First-principles data

InRu2O6 [P-3m1] / DFT-r2SCAN / 2p-projected electron count per O site in the occupied bands 4.8 / occupied O 2p band center relative to the Fermi level -4.43 eV
CsRbPb2F6 [Amm2] / DFT-r2SCAN / 5p-projected electron count per Cs site in the occupied bands 5.9 / band center ε_5p − E_VBM of occupied Cs states -7.03 eV / 4p-projected electron count per Rb site in the occupied bands 6.0 / band center ε_4p − E_VBM of occupied Rb states -9.51 eV / 6s-projected electron count per Pb site in the occupied bands 1.8 / band center ε_6s − E_VBM of occupied Pb states -5.18 eV
C12H8Br2N4Ni [Pnnm] / r2SCAN+rVV10 / 1s-projected electron count per H site in the occupied bands 0.7 / band center ε_1s − E_VBM of occupied H states -6.64 eV / 4p-projected electron count per Br site in the occupied bands 5.6 / band center ε_4p − E_VBM of occupied Br states -1.81 eV
YPd4AuAl2 [I4/mmm] / DFT-r2SCAN / 3p-projected electron count per Al site in the occupied bands 2.2 / occupied Al 3p band center relative to the Fermi level -4.21 eV
CaNiAs [P63/mmc] / DFT-r2SCAN / 3d-projected electron count per Ni site in the occupied bands 9.0 / occupied Ni 3d band center relative to the Fermi level -1.56 eV / 4s-projected electron count per As site in the occupied bands 1.7 / occupied As 4s band center relative to the Fermi level -11.20 eV / 4p-projected electron count per As site in the occupied bands 4.4 / occupied As 4p band center relative to the Fermi level -3.21 eV
K5AgO2Cl2 [Cmmm] / r2SCAN+rVV10 / 3p-projected electron count per Cl site in the occupied bands 5.7 / band center ε_3p − E_VBM of occupied Cl states -3.63 eV
Ni3RhS6 [R3] / DFT-r2SCAN / 3d-projected electron count per Ni site in the occupied bands 8.5 / occupied Ni 3d band center relative to the Fermi level -3.00 eV / 4d-projected electron count per Rh site in the occupied bands 7.8 / occupied Rh 4d band center relative to the Fermi level -3.35 eV / 3p-projected electron count per S site in the occupied bands 4.5 / occupied S 3p band center relative to the Fermi level -4.07 eV
TlAg(CO3)2 [R-3] / DFT-r2SCAN / 6s-projected electron count per Tl site in the occupied bands 0.8 / band center ε_6s − E_VBM of occupied Tl states -6.95 eV / 6p-projected electron count per Tl site in the occupied bands 0.8 / band center ε_6p − E_VBM of occupied Tl states -6.17 eV / 4d-projected electron count per Ag site in the occupied bands 9.9 / band center ε_4d − E_VBM of occupied Ag states -1.07 eV